According to PBEsol on HSE06 geometries, S on N's site next to a vacancy of N in wurtzite AlN in P63mc (charge -1, spin 1/2, about C1 symmetry, nucleus: N with 4 Al at 1.86 to 1.97 Å, 1.97 Å from the atom with the most spin) has an isotropic part of the nitrogen-14 hyperfine tensor of 27.1 MHz, a dipolar hyperfine coupling T of ¹⁴N (A∥ = A_iso + 2T) of 2.30 MHz, a ¹⁴N nuclear quadrupole coupling constant of -0.28 MHz and a Voronoi spin population of the atom of 0.059 electrons.